First-principles data

compound; symmetry; functional; remark; bulk over shear modulus; longitudinal sound speed [km/s]; transverse sound speed [km/s]; mean sound speed [km/s]; Debye temperature [K]; minimum lattice thermal conductivity [W/(m K)]; expt.
Sc2PtSn; P21/m; r²SCAN; metallic, and in good metals electrons carry most of the heat; 2.10; 4.56; 2.46; 2.75; 298; 0.70; -
Na2CuFeF7; No. 9; r²SCAN+U; -; 2.15; 5.11; 2.74; 3.06; 392; 1.1; -
Ca2Rh4GaGe3; No. 115; r²SCAN; metallic, and in good metals electrons carry most of the heat; 3.33; 4.94; 2.29; 2.58; 294; 0.78; -
CaMgRh; No. 62; r²SCAN; metallic, and in good metals electrons carry most of the heat; 2.07; 4.83; 2.62; 2.92; 315; 0.74; -
GdBi3O4Cl4; No. 25; r²SCAN+rVV10; -; 1.70; 3.80; 2.18; 2.42; 274; 0.65; -
CaCo2GeAs; I4mm; r²SCAN; metallic, and in good metals electrons carry most of the heat; 1.46; 5.26; 3.15; 3.48; 410; 1.0; -
HfTiIr2Sb2; Pm; r²SCAN; -; 2.28; 4.78; 2.51; 2.81; 308; 0.74; -
Sc2ZrNi4Ge4; No. 71; r²SCAN; metallic, and in good metals electrons carry most of the heat; 1.64; 6.12; 3.55; 3.94; 477; 1.2; -
Ga2O(PO4); No. 2; r²SCAN; -; 1.64; 6.33; 3.67; 4.07; 552; 1.6; -
Cu2InAlSeS3; No. 1; r²SCAN; -; 2.52; 5.10; 2.60; 2.91; 317; 0.76; -
monoclinic SnF2; -; r²SCAN; -; 1.37; 2.68; 1.63; 1.80; 206; 0.49; Debye temperature = 198.4 K (monoclinic, single crystal, 293 K, from elastic constants, from Hill average velocities)
Ca3Pd2P4; No. 12; r²SCAN; metallic, and in good metals electrons carry most of the heat; 1.84; 5.79; 3.25; 3.62; 401; 0.95; -
Mn2Zr3S8; C2/m; r²SCAN; -; 2.10; 5.05; 2.73; 3.04; 325; 0.75; -
CaLa2IrO6; P21/c; r²SCAN; -; 2.92; 5.53; 2.68; 3.01; 374; 1.1; -
Ca2Rh2Sn; No. 15; r²SCAN; metallic, and in good metals electrons carry most of the heat; 2.40; 4.40; 2.28; 2.55; 270; 0.63; -
Sc3PtCu2; P-3m1; r²SCAN; metallic, and in good metals electrons carry most of the heat; 2.56; 4.83; 2.45; 2.74; 317; 0.81; -
SrSnSi3O9; P-6c2; r²SCAN; -; 2.17; 7.08; 3.78; 4.23; 530; 1.4; -
CaMn4P2; No. 65; r²SCAN; metallic, and in good metals electrons carry most of the heat; 2.24; 4.83; 2.56; 2.86; 336; 0.86; -
Cu3Fe4V6O24; No. 1; r²SCAN+U; -; 2.25; 6.34; 3.35; 3.75; 482; 1.4; -
Y5Sc3As8; No. 166; r²SCAN; metallic, and in good metals electrons carry most of the heat; 1.46; 5.53; 3.31; 3.66; 382; 0.83; -
Sc3Ag2Au; No. 123; r²SCAN; metallic, and in good metals electrons carry most of the heat; 2.60; 4.38; 2.21; 2.48; 273; 0.67; -
SrBi4Si3O13; P63; r²SCAN; -; 1.60; 4.53; 2.65; 2.94; 363; 0.94; -
D022-MgAl3; No. 139; r²SCAN; metallic, and in good metals electrons carry most of the heat; 1.84; 7.13; 4.00; 4.45; 512; 1.3; -
CaRh2B2N; No. 139; r²SCAN; metallic, and in good metals electrons carry most of the heat; 2.74; 6.72; 3.33; 3.74; 486; 1.4; -
Mg3Ag3Ga2; No. 189; r²SCAN; metallic, and in good metals electrons carry most of the heat; 2.07; 4.24; 2.30; 2.57; 290; 0.71; -
Pd3Pt3Cu2; No. 47; r²SCAN; metallic, and in good metals electrons carry most of the heat; 3.33; 4.44; 2.06; 2.32; 284; 0.81; -
ilmenite KSbO3; -; r²SCAN; -; 2.08; 5.29; 2.86; 3.19; 382; 0.99; -
Ca3As2; No. 164; r²SCAN+rVV10; -; 2.03; 4.54; 2.48; 2.76; 271; 0.57; -
BaPdZrS3; P21/m; r²SCAN; -; 2.47; 4.28; 2.20; 2.46; 260; 0.61; -
LaY3Ti4O12; No. 6; r²SCAN+U; -; 2.59; 7.12; 3.60; 4.03; 526; 1.5; -
Hf3Zr3CoAl2; P-62m; r²SCAN; metallic, and in good metals electrons carry most of the heat; 1.83; 4.82; 2.71; 3.01; 331; 0.78; -
SrMgRh2Ge2; No. 99; r²SCAN; metallic, and in good metals electrons carry most of the heat; 1.83; 4.30; 2.42; 2.69; 292; 0.68; -